First-principles data

Within DFT-PBE, a sheet of VSn2S6 (+2% biaxial strain in its plane) is found to have a vacuum work function of 6.04 eV. Within DFT-PBEsol, a 2D sheet of nickel ditelluride is found to have a vacuum work function of 4.51 eV.